DFT results

ordered BaTeSe1.5S0.5 (No. 38) by DFT-LDA => density of electronic states g(E) within roughly 0.4 eV on either side of the Fermi level 0.258 states/eV per atom
Pd9Al2Bi intermetallic (No. 123), neutral missing palladium atom (site 1 of 4), 48-atom host supercell by DFT (PBEsol) => density of electronic states g(E) within roughly 0.4 eV on either side of the Fermi level 0.578 states/eV per atom
ytterbium copper silicide Yb3Cu4Si4 (No. 12), neutral ytterbium on the copper site, 33-atom host supercell by HSE06 hybrid DFT => density of electronic states g(E) within roughly 0.4 eV on either side of the Fermi level 0.445 states/eV per atom
Zr2AgIn intermetallic (No. 139) by r2SCAN+rVV10 => density of electronic states g(E) within roughly 0.4 eV on either side of the Fermi level 0.899 states/eV per atom
Ba4Sr5Ir intermetallic (No. 139), neutral strontium self-interstitial, 30-atom host supercell by r2SCAN meta-GGA => density of electronic states g(E) within roughly 0.4 eV on either side of the Fermi level 1.104 states/eV per atom
1T-NbS2 (No. 164), substitutional magnesium on the niobium site, doped with 11.1% magnesium by HSE06+D3(BJ) => density of electronic states g(E) within roughly 0.4 eV on either side of the Fermi level 0.328 states/eV per atom
tungsten molybdenum chromium carbide WMo2CrC4 (No. 44) by r2SCAN meta-GGA => density of electronic states g(E) within roughly 0.4 eV on either side of the Fermi level 0.246 states/eV per atom
Ag7Al intermetallic (No. 12), neutral missing silver atom (next to 10 Ag and 2 Al), 32-atom host supercell by r2SCAN+D3(BJ) => density of electronic states g(E) within roughly 0.4 eV on either side of the Fermi level 0.279 states/eV per atom
Mo3Pt2Cu3 intermetallic (No. 115), neutral molybdenum on the copper site (next to 4 Cu, 4 Mo and 4 Pt), 32-atom host supercell by r2SCAN-L => density of electronic states g(E) within roughly 0.4 eV on either side of the Fermi level 0.640 states/eV per atom
ordered In0.25Ga0.25Al0.5Sb (No. 111), neutral antimony self-interstitial, 32-atom host supercell by r2SCAN+SOC => density of electronic states g(E) within roughly 0.4 eV on either side of the Fermi level 0.383 states/eV per atom
SrMg8Zn4 intermetallic (No. 12) by MS-PBEl (remark: doubtful) => density of electronic states g(E) within roughly 0.4 eV on either side of the Fermi level 0.378 states/eV per atom
NiCu3Ag3Zn intermetallic (No. 38) by HSE06 hybrid DFT => density of electronic states g(E) within roughly 0.4 eV on either side of the Fermi level 0.225 states/eV per atom